DFT results

Task: estimate the RPBE result for Y on Nb's site in Nb in Im-3m (remark: the same calculation in PBEsol missed its lab check).
Answer: diagonal component of the isotropic elastic dipole tensor, P11 = P22 = P33 (positive for lattice expansion) 10.4 eV